Relaxed structures from a DFT study of BH3 adsorbed on Ir(111) precovered with 1.9 hfac per nm²

They can include metastable forms and reference structures, such as a clean host or a free molecule. Learned potentials proposed many of the starting structures, and made any amorphous part.

A slab (BC15F18H6Ir150O6), relaxed in rev-vdW-DF2 with the first 100 atoms held:
196
Lattice="13.643 0 0 -6.8215 11.8152 0 0 0 30" pbc="T T F"
Ir 1.364 0.788 6
Ir 4.093 0.788 6
Ir 6.821 0.788 6
Ir 9.55 0.788 6
Ir 12.279 0.788 6
Ir 0 3.151 6
Ir 2.729 3.151 6
Ir 5.457 3.151 6
Ir 8.186 3.151 6
Ir 10.914 3.151 6
Ir -1.364 5.514 6
Ir 1.364 5.514 6
Ir 4.093 5.514 6
Ir 6.822 5.514 6
Ir 9.55 5.514 6
Ir -2.729 7.877 6
Ir 0 7.877 6
Ir 2.729 7.877 6
Ir 5.457 7.877 6
Ir 8.186 7.877 6
Ir -4.093 10.24 6
Ir -1.364 10.24 6
Ir 1.364 10.24 6
Ir 4.093 10.24 6
Ir 6.822 10.24 6
Ir 0 0 8.228
Ir 2.729 0 8.228
Ir 5.457 0 8.228
Ir 8.186 0 8.228
Ir 10.914 0 8.228
Ir -1.364 2.363 8.228
Ir 1.364 2.363 8.228
Ir 4.093 2.363 8.228
Ir 6.822 2.363 8.228
Ir 9.55 2.363 8.228
Ir -2.729 4.726 8.228
Ir 0 4.726 8.228
Ir 2.729 4.726 8.228
Ir 5.457 4.726 8.228
Ir 8.186 4.726 8.228
Ir -4.093 7.089 8.228
Ir -1.364 7.089 8.228
Ir 1.364 7.089 8.228
Ir 4.093 7.089 8.228
Ir 6.821 7.089 8.228
Ir -5.457 9.452 8.228
Ir -2.729 9.452 8.228
Ir 0 9.452 8.228
Ir 2.729 9.452 8.228
Ir 5.457 9.452 8.228
Ir 0 1.575 10.456
Ir 2.729 1.575 10.456
Ir 5.457 1.575 10.456
Ir 8.186 1.575 10.456
Ir 10.914 1.575 10.456
Ir -1.364 3.938 10.456
Ir 1.364 3.938 10.456
Ir 4.093 3.938 10.456
Ir 6.822 3.938 10.456
Ir 9.55 3.938 10.456
Ir -2.729 6.301 10.456
Ir 0 6.301 10.456
Ir 2.729 6.301 10.456
Ir 5.457 6.301 10.456
Ir 8.186 6.301 10.456
Ir -4.093 8.665 10.456
Ir -1.364 8.665 10.456
Ir 1.364 8.665 10.456
Ir 4.093 8.665 10.456
Ir 6.821 8.665 10.456
Ir -5.457 11.027 10.456
Ir -2.729 11.027 10.456
Ir 0 11.027 10.456
Ir 2.729 11.027 10.456
Ir 5.457 11.027 10.456
Ir 1.364 0.788 12.684
Ir 4.093 0.788 12.684
Ir 6.821 0.788 12.684
Ir 9.55 0.788 12.684
Ir 12.279 0.788 12.684
Ir 0 3.151 12.684
Ir 2.729 3.151 12.684
Ir 5.457 3.151 12.684
Ir 8.186 3.151 12.684
Ir 10.914 3.151 12.684
Ir -1.364 5.514 12.684
Ir 1.364 5.514 12.684
Ir 4.093 5.514 12.684
Ir 6.822 5.514 12.684
Ir 9.55 5.514 12.684
Ir -2.729 7.877 12.684
Ir 0 7.877 12.684
Ir 2.729 7.877 12.684
Ir 5.457 7.877 12.684
Ir 8.186 7.877 12.684
Ir -4.093 10.24 12.684
Ir -1.364 10.24 12.684
Ir 1.364 10.24 12.684
Ir 4.093 10.24 12.684
Ir 6.822 10.24 12.684
Ir 0.002 0.007 14.906
Ir 10.93 0.008 14.912
Ir 1.374 2.349 14.925
Ir -1.36 2.36 14.898
Ir 4.097 2.356 14.909
Ir 6.814 2.364 14.897
Ir 9.565 2.354 14.902
Ir -2.726 4.745 14.903
Ir 0.011 4.737 14.895
Ir 2.739 4.724 14.917
Ir 5.454 4.706 14.918
Ir 8.171 4.717 14.904
Ir -4.086 7.095 14.897
Ir -1.365 7.099 14.945
Ir 1.362 7.09 14.869
Ir 4.083 7.084 14.906
Ir 6.816 7.091 14.879
Ir -0.009 9.437 14.927
Ir 2.725 9.444 14.904
Ir -5.448 9.468 14.924
Ir -2.735 9.451 14.907
Ir 5.459 9.466 14.892
Ir -1.382 11.813 14.926
Ir 1.364 11.806 14.877
Ir -4.094 11.814 14.971
Ir 8.198 1.558 17.041
Ir -1.366 3.945 17.044
Ir 9.546 3.935 17.044
Ir 8.159 6.299 17.044
Ir -0.031 1.605 17.148
Ir 2.689 1.597 17.108
Ir 10.879 1.576 17.124
Ir 1.339 3.945 17.053
Ir 6.838 3.966 17.127
Ir -2.734 6.274 17.132
Ir 5.458 6.306 17.072
Ir -4.125 8.621 17.143
Ir 6.795 8.619 17.052
Ir 4.12 8.678 17.071
Ir -5.472 10.979 17.106
Ir 0.045 11.047 17.06
Ir 2.747 11.027 17.071
Ir -2.693 11.057 17.102
Ir 5.508 1.579 17.15
Ir 4.075 3.909 17.197
Ir -0.038 6.285 17.153
Ir 2.786 6.282 17.15
Ir -1.4 8.717 17.203
Ir 1.375 8.729 17.153
Ir 5.473 11.015 17.188
B 1.384 7.093 18.517
H 0.289 6.441 18.934
H 2.5 6.47 18.924
H 1.402 8.357 18.94
O -2.408 10.692 19.046
O -5.982 10.86 19.048
O 2.859 2.069 19.051
C 3.937 2.933 19.121
C -2.189 9.329 19.13
C 6.378 11.369 19.113
C -0.307 1.1 19.231
O 11.04 1.86 19.211
C 5.216 2.052 19.229
O 7.001 3.683 19.217
O -3.053 6.288 19.217
C -3.585 8.649 19.229
C 12.189 1.843 19.719
C 6.43 2.68 19.715
C -3.639 7.283 19.715
H 4.975 1.131 19.782
H 0.611 1.341 19.789
H -4.275 9.311 19.775
F 5.629 9.335 20.144
C 3.694 3.858 20.33
F 2.483 4.459 20.262
F -0.118 9.772 20.26
C 5.665 10.677 20.293
F 4.634 4.828 20.438
C -1.296 9.117 20.368
F 4.388 11.11 20.446
F 7.533 0.794 20.607
F -1.022 7.805 20.592
F -0.33 3.683 20.682
F 7.864 7.407 20.716
C 7.147 2.054 20.938
C -1.271 2.745 20.964
C 9.128 6.979 20.955
F 9.091 5.67 21.228
F 8.231 2.752 21.29
F 11.239 3.369 21.3
F 3.717 3.145 21.483
F -1.913 9.589 21.477
F 6.318 10.935 21.453
F -0.839 2.023 22.017
F 6.316 1.972 21.995
F -4.046 7.637 22.035

A slab (BC15F18H6Ir150O6), relaxed in rev-vdW-DF2 with the first 100 atoms held:
196
Lattice="13.643 0 0 -6.8215 11.8152 0 0 0 30" pbc="T T F"
Ir 1.364 0.788 6
Ir 4.093 0.788 6
Ir 6.821 0.788 6
Ir 9.55 0.788 6
Ir 12.279 0.788 6
Ir 0 3.151 6
Ir 2.729 3.151 6
Ir 5.457 3.151 6
Ir 8.186 3.151 6
Ir 10.914 3.151 6
Ir -1.364 5.514 6
Ir 1.364 5.514 6
Ir 4.093 5.514 6
Ir 6.822 5.514 6
Ir 9.55 5.514 6
Ir -2.729 7.877 6
Ir 0 7.877 6
Ir 2.729 7.877 6
Ir 5.457 7.877 6
Ir 8.186 7.877 6
Ir -4.093 10.24 6
Ir -1.364 10.24 6
Ir 1.364 10.24 6
Ir 4.093 10.24 6
Ir 6.822 10.24 6
Ir 0 0 8.228
Ir 2.729 0 8.228
Ir 5.457 0 8.228
Ir 8.186 0 8.228
Ir 10.914 0 8.228
Ir -1.364 2.363 8.228
Ir 1.364 2.363 8.228
Ir 4.093 2.363 8.228
Ir 6.822 2.363 8.228
Ir 9.55 2.363 8.228
Ir -2.729 4.726 8.228
Ir 0 4.726 8.228
Ir 2.729 4.726 8.228
Ir 5.457 4.726 8.228
Ir 8.186 4.726 8.228
Ir -4.093 7.089 8.228
Ir -1.364 7.089 8.228
Ir 1.364 7.089 8.228
Ir 4.093 7.089 8.228
Ir 6.821 7.089 8.228
Ir -5.457 9.452 8.228
Ir -2.729 9.452 8.228
Ir 0 9.452 8.228
Ir 2.729 9.452 8.228
Ir 5.457 9.452 8.228
Ir 0 1.575 10.456
Ir 2.729 1.575 10.456
Ir 5.457 1.575 10.456
Ir 8.186 1.575 10.456
Ir 10.914 1.575 10.456
Ir -1.364 3.938 10.456
Ir 1.364 3.938 10.456
Ir 4.093 3.938 10.456
Ir 6.822 3.938 10.456
Ir 9.55 3.938 10.456
Ir -2.729 6.301 10.456
Ir 0 6.301 10.456
Ir 2.729 6.301 10.456
Ir 5.457 6.301 10.456
Ir 8.186 6.301 10.456
Ir -4.093 8.665 10.456
Ir -1.364 8.665 10.456
Ir 1.364 8.665 10.456
Ir 4.093 8.665 10.456
Ir 6.821 8.665 10.456
Ir -5.457 11.027 10.456
Ir -2.729 11.027 10.456
Ir 0 11.027 10.456
Ir 2.729 11.027 10.456
Ir 5.457 11.027 10.456
Ir 1.364 0.788 12.684
Ir 4.093 0.788 12.684
Ir 6.821 0.788 12.684
Ir 9.55 0.788 12.684
Ir 12.279 0.788 12.684
Ir 0 3.151 12.684
Ir 2.729 3.151 12.684
Ir 5.457 3.151 12.684
Ir 8.186 3.151 12.684
Ir 10.914 3.151 12.684
Ir -1.364 5.514 12.684
Ir 1.364 5.514 12.684
Ir 4.093 5.514 12.684
Ir 6.822 5.514 12.684
Ir 9.55 5.514 12.684
Ir -2.729 7.877 12.684
Ir 0 7.877 12.684
Ir 2.729 7.877 12.684
Ir 5.457 7.877 12.684
Ir 8.186 7.877 12.684
Ir -4.093 10.24 12.684
Ir -1.364 10.24 12.684
Ir 1.364 10.24 12.684
Ir 4.093 10.24 12.684
Ir 6.822 10.24 12.684
Ir 4.093 2.346 14.913
Ir -1.358 2.368 14.88
Ir 1.376 2.357 14.891
Ir 6.807 2.354 14.903
Ir 9.55 2.38 14.904
Ir 0.002 4.736 14.902
Ir 2.727 4.736 14.907
Ir 5.452 4.732 14.879
Ir 8.19 4.732 14.898
Ir 10.901 4.738 14.915
Ir -1.373 7.08 14.919
Ir 1.366 7.09 14.869
Ir 4.086 7.104 14.926
Ir 6.827 7.106 14.927
Ir 9.541 7.089 14.909
Ir 0.008 9.44 14.897
Ir 2.742 9.447 14.94
Ir -2.744 9.451 14.924
Ir 5.458 9.46 14.909
Ir -6.812 11.798 14.923
Ir -4.088 11.809 14.906
Ir -1.37 11.814 14.898
Ir 1.381 11.805 14.903
Ir 4.095 11.806 14.896
Ir -5.454 9.452 14.972
Ir 8.183 1.579 17.044
Ir 10.926 1.6 17.041
Ir 6.799 3.935 17.046
Ir -1.344 8.687 17.049
Ir 0.005 11.024 17.043
Ir -0.026 1.622 17.055
Ir 5.472 1.607 17.127
Ir -1.367 3.935 17.071
Ir 1.362 3.909 17.066
Ir 4.079 3.925 17.072
Ir 9.56 3.912 17.127
Ir 5.447 6.256 17.06
Ir 8.159 6.255 17.146
Ir 6.825 8.621 17.103
Ir -4.052 8.689 17.109
Ir 2.703 11.046 17.13
Ir -5.492 11.06 17.107
Ir 5.435 11.079 17.142
Ir 2.705 1.571 17.184
Ir -2.746 6.327 17.196
Ir -0.051 6.26 17.153
Ir 2.775 6.262 17.16
Ir 1.367 8.705 17.152
Ir 4.159 8.672 17.205
Ir -2.691 11.039 17.151
B 1.356 7.072 18.518
H 0.264 6.417 18.931
H 2.449 6.423 18.939
H 1.343 8.345 18.936
O -3.714 8.303 19.049
O 6.377 8.569 19.049
O -5.348 11.578 19.046
C 2.562 0.614 19.11
C -3.513 6.937 19.115
C 5.085 9.057 19.131
O 5.645 1.309 19.204
O 9.248 3.922 19.211
C 8.724 6.282 19.227
C 5.191 10.606 19.231
O 2.876 11.312 19.214
C -2.995 11.531 19.23
C 5.051 0.326 19.713
C 8.651 4.917 19.704
C 4.033 11.337 19.709
H 8.05 6.956 19.773
H -3.25 10.616 19.787
H 6.107 10.876 19.778
F 1.187 2.292 20.137
C 2.326 1.58 20.289
C -2.596 6.67 20.326
F 4.436 7.042 20.262
F -1.485 7.439 20.288
F 3.346 2.46 20.442
F -2.203 5.377 20.407
C 4.456 8.389 20.37
F 3.183 8.807 20.593
F 12.067 1.283 20.726
F -0.79 10.227 20.69
F 7.267 3.35 20.849
C 11.024 0.446 20.94
C 7.798 4.579 20.954
C -1.083 11.526 20.955
F 6.794 5.465 21.111
F 9.927 1.179 21.163
F 6.871 0.346 21.266
F 2.215 0.887 21.449
F -3.246 6.967 21.48
F 5.172 8.69 21.48
F 4.469 11.529 22.041
F -1.911 11.558 22.019
F 8.579 4.617 22.055

A slab (BC15F18H6Ir150O6), relaxed in rev-vdW-DF2 with the first 100 atoms held:
196
Lattice="13.643 0 0 -6.8215 11.8152 0 0 0 30" pbc="T T F"
Ir 1.364 0.788 6
Ir 4.093 0.788 6
Ir 6.821 0.788 6
Ir 9.55 0.788 6
Ir 12.279 0.788 6
Ir 0 3.151 6
Ir 2.729 3.151 6
Ir 5.457 3.151 6
Ir 8.186 3.151 6
Ir 10.914 3.151 6
Ir -1.364 5.514 6
Ir 1.364 5.514 6
Ir 4.093 5.514 6
Ir 6.822 5.514 6
Ir 9.55 5.514 6
Ir -2.729 7.877 6
Ir 0 7.877 6
Ir 2.729 7.877 6
Ir 5.457 7.877 6
Ir 8.186 7.877 6
Ir -4.093 10.24 6
Ir -1.364 10.24 6
Ir 1.364 10.24 6
Ir 4.093 10.24 6
Ir 6.822 10.24 6
Ir 0 0 8.228
Ir 2.729 0 8.228
Ir 5.457 0 8.228
Ir 8.186 0 8.228
Ir 10.914 0 8.228
Ir -1.364 2.363 8.228
Ir 1.364 2.363 8.228
Ir 4.093 2.363 8.228
Ir 6.822 2.363 8.228
Ir 9.55 2.363 8.228
Ir -2.729 4.726 8.228
Ir 0 4.726 8.228
Ir 2.729 4.726 8.228
Ir 5.457 4.726 8.228
Ir 8.186 4.726 8.228
Ir -4.093 7.089 8.228
Ir -1.364 7.089 8.228
Ir 1.364 7.089 8.228
Ir 4.093 7.089 8.228
Ir 6.821 7.089 8.228
Ir -5.457 9.452 8.228
Ir -2.729 9.452 8.228
Ir 0 9.452 8.228
Ir 2.729 9.452 8.228
Ir 5.457 9.452 8.228
Ir 0 1.575 10.456
Ir 2.729 1.575 10.456
Ir 5.457 1.575 10.456
Ir 8.186 1.575 10.456
Ir 10.914 1.575 10.456
Ir -1.364 3.938 10.456
Ir 1.364 3.938 10.456
Ir 4.093 3.938 10.456
Ir 6.822 3.938 10.456
Ir 9.55 3.938 10.456
Ir -2.729 6.301 10.456
Ir 0 6.301 10.456
Ir 2.729 6.301 10.456
Ir 5.457 6.301 10.456
Ir 8.186 6.301 10.456
Ir -4.093 8.665 10.456
Ir -1.364 8.665 10.456
Ir 1.364 8.665 10.456
Ir 4.093 8.665 10.456
Ir 6.821 8.665 10.456
Ir -5.457 11.027 10.456
Ir -2.729 11.027 10.456
Ir 0 11.027 10.456
Ir 2.729 11.027 10.456
Ir 5.457 11.027 10.456
Ir 1.364 0.788 12.684
Ir 4.093 0.788 12.684
Ir 6.821 0.788 12.684
Ir 9.55 0.788 12.684
Ir 12.279 0.788 12.684
Ir 0 3.151 12.684
Ir 2.729 3.151 12.684
Ir 5.457 3.151 12.684
Ir 8.186 3.151 12.684
Ir 10.914 3.151 12.684
Ir -1.364 5.514 12.684
Ir 1.364 5.514 12.684
Ir 4.093 5.514 12.684
Ir 6.822 5.514 12.684
Ir 9.55 5.514 12.684
Ir -2.729 7.877 12.684
Ir 0 7.877 12.684
Ir 2.729 7.877 12.684
Ir 5.457 7.877 12.684
Ir 8.186 7.877 12.684
Ir -4.093 10.24 12.684
Ir -1.364 10.24 12.684
Ir 1.364 10.24 12.684
Ir 4.093 10.24 12.684
Ir 6.822 10.24 12.684
Ir 12.279 2.346 14.912
Ir 1.353 2.355 14.893
Ir 4.088 2.367 14.879
Ir 6.822 2.38 14.905
Ir 9.565 2.355 14.903
Ir -2.722 4.731 14.879
Ir 0.005 4.734 14.904
Ir 2.728 4.737 14.906
Ir 5.473 4.738 14.917
Ir 8.182 4.732 14.898
Ir -4.099 7.106 14.926
Ir -1.356 7.104 14.928
Ir 1.362 7.091 14.869
Ir 4.1 7.082 14.916
Ir 6.83 7.089 14.908
Ir -0.009 9.447 14.944
Ir 2.724 9.437 14.895
Ir -2.73 9.458 14.907
Ir 5.474 9.451 14.924
Ir -4.102 11.799 14.924
Ir -1.366 11.806 14.897
Ir 1.349 11.804 14.903
Ir 4.098 11.813 14.897
Ir 6.816 11.81 14.906
Ir -5.457 9.454 14.971
Ir 5.446 1.6 17.045
Ir 8.187 1.581 17.044
Ir 9.571 3.937 17.043
Ir 2.722 11.025 17.044
Ir 2.754 1.62 17.052
Ir 10.897 1.605 17.124
Ir -1.355 3.922 17.072
Ir 1.366 3.908 17.072
Ir 4.089 3.935 17.072
Ir 6.807 3.911 17.129
Ir -2.723 6.253 17.061
Ir 8.208 6.258 17.148
Ir -4.101 8.62 17.102
Ir 4.074 8.685 17.053
Ir 6.782 8.689 17.109
Ir 0.022 11.045 17.13
Ir 5.417 11.039 17.147
Ir -5.423 11.064 17.106
Ir -2.707 11.079 17.144
Ir 0.019 1.568 17.188
Ir -0.05 6.26 17.154
Ir 2.774 6.263 17.151
Ir 5.471 6.331 17.19
Ir -1.429 8.669 17.203
Ir 1.359 8.705 17.152
B 1.371 7.071 18.519
H 0.287 6.425 18.942
H 2.472 6.419 18.925
H 1.388 8.347 18.934
O 6.434 8.303 19.049
O -3.645 8.56 19.046
O -5.573 11.567 19.047
C 0.165 0.606 19.113
C 6.234 6.936 19.113
C -2.354 9.048 19.13
O 10.73 1.317 19.205
O 7.13 3.923 19.214
C 7.644 6.283 19.225
C -2.46 10.597 19.232
O -0.147 11.31 19.215
C 5.717 11.528 19.23
C 11.318 0.331 19.714
C 7.709 4.922 19.715
C -1.303 11.329 19.711
H 8.312 6.96 19.773
H 5.967 10.613 19.788
H -3.377 10.865 19.777
F 1.546 2.276 20.144
C 0.404 1.569 20.294
C 5.322 6.66 20.325
F -1.718 7.029 20.262
F 4.22 7.443 20.31
F -0.612 2.454 20.448
F 4.915 5.37 20.387
C -1.727 8.377 20.368
F -0.449 8.784 20.588
F 4.294 1.26 20.745
F 3.509 10.24 20.702
F 9.278 3.478 20.767
C 5.35 0.435 20.945
C 8.531 4.578 20.984
C 3.805 11.54 20.959
F 6.439 1.182 21.158
F 9.494 0.365 21.263
F 9.352 5.584 21.337
F 0.511 0.873 21.453
F 5.986 6.926 21.481
F -2.439 8.685 21.478
F 7.691 4.329 22.009
F -1.717 11.512 22.047
F 4.63 11.577 22.025
